First-principles data

| Formula | Symmetry | System | Method | Remark | Result |
|---|---|---|---|---|---|
| V4Cr3Ru | Pmmm | neutral O interstitial, 32-atom cell | hybrid DFT (HSE06) | - | density of states N(E) averaged over approximately E$_F$ ± 0.4 eV 0.446 states/eV per atom |
| (100) monoclinic SrSnS$_2$ surface | P2$_1$/m, no. 11 | t$_{film}$ = 8.4 Å | DFT (PBEsol) | - | average nearest-neighbour interatomic distance 2.688 Å; slab thickness between the outermost nuclei 7.657 Å; shortest interatomic distance 2.553 Å |
| rhombohedral LaCuO$_3$ | - | Mo on the Cu site (MoCu), 1-in-8 replacement | DFT (PBEsol) | doubtful | substitution energy -5.80 eV |
| monoclinic Ni$_6$In$_2$SnSb | P2, no. 3 | Pb on the In site (PbIn) (site 2 of 2), 1-in-6 replacement | PET-OMat-S (machine-learned potential) | - | substitution energy 0.41 eV |
| wurtz-kesterite Ag$_2$FeSiS$_4$ | - | In on the Si site (InSi), 1-in-4 replacement | PBE0 | - | calculated highest occupied to lowest unoccupied eigenvalue gap 2.204 eV; net μ$_{spin}$ per cell 17 Bohr magnetons; maximum atom-resolved spin moment 3.872 Bohr magnetons |
| trigonal ordered Cs$_{0.5}$Na$_{2.5}$As | P3m1, no. 156 | - | DFT (r2SCAN) | - | energy at which optical absorption first reaches 10 per micrometre 1.718 eV; spectral reflectance at 589 nm 29.25 %; refractive index n (λ = 589 nm) 2.885; extinction coefficient at 589 nm 1.104; refractive index n (λ = 193 nm) 0.817; extinction coefficient at 193 nm 1.317 |
| Mg6YSc3Co4 | Cm | - | DFT (r2SCAN) | - | average nearest-neighbor distance around Y (CN = 6) 2.773 Å; average nearest-neighbor distance around Sc (CN = 6) 2.701 Å |
| (10$\bar{1}$0) trigonal AuCu$_3$Sn$_4$ surface | P$\bar{3}$m1, no. 164 | t$_{film}$ = 10.8 Å | DFT (r2SCAN) | - | specific surface energy 0.80 J m⁻² |
| Ag4AlGa | P321 | - | DFT (r2SCAN) | doubtful: the k-mesh, or the interpolation on it, may be too coarse | lattice parameter a 7.765 Å; lattice parameter c 5.722 Å |
| (101) tetragonal InGa$_2$Te$_4$ surface | I$\bar{4}$2m, no. 121 | t$_{film}$ = 16.3 Å | DFT (r2SCAN) | - | WF 5.22 eV |
| cubic Cr$_2$CoGe | F$\bar{4}$3m, no. 216 | - | DFT (r2SCAN) | doubtful | enthalpy of formation 0.23 eV/atom |
| triclinic Ti$_3$Se$_5$ | P$\bar{1}$, no. 2 | P on the Se site (PSe) (site 3 of 5), 1-in-20 replacement | DFT (PBEsol) | - | density of states N(E) averaged over approximately E$_F$ ± 0.4 eV 0.553 states/eV per atom |
| Hf$_3$Al$_2$ | - | thin film exposing the (100) face, roughly 11 Å in thickness, outermost Al sites occupied by Ga | DFT (r2SCAN) | - | WF 3.83 eV |
| tetragonal ScPd$_5$In$_2$ | I4/mmm, no. 139 | neutral In vacancy defect (VIn), 32-atom supercell, referenced to the pure elements | DFT-LDA | doubtful: it includes the strain energy of another functional's geometry | energy of formation 1.88 eV |
| (001) monoclinic CoCu$_2$ surface | P2/m, no. 10 | t$_{film}$ = 6.2 Å | HSEsol | doubtful: the run may have ended in a false, metastable or unconverged electronic or spin state | density of states N(E) averaged over approximately E$_F$ ± 0.2 eV 0.284 states/eV per atom; spin polarization near the Fermi level -17.67 %; maximum atom-resolved spin moment 2.279 Bohr magnetons |
| AlB2-type NbB$_2$ | P6/mmm, no. 191 | In on the Nb site (InNb), 1-in-8 replacement | DFT (PBEsol) | - | density of states N(E) averaged over approximately E$_F$ ± 0.4 eV 0.345 states/eV per atom |